Computed values

Q: What does HSE06 hybrid DFT give for tetragonal SnZrSr2O6 [I4/m] ((110)-plane biaxial strain: +1%)?
A: The theoretical energy gap is 5.81 eV.

Task: estimate the CHGNet 0.3.0 (machine-learned potential) result for YZnIn [Imma].
Answer: cell volume per atom 22.4 Å^3/atom

Q: What does DFT (PBEsol) give for orthorhombic NbV2TiO8 [Pmmm]?
A: The magnetic moment is 0.23 μB/atom.

Q: What does DFT-LDA give for tetragonal CrW2HfN2 [P4mm]?
A: The E_form is -0.90 eV per atom.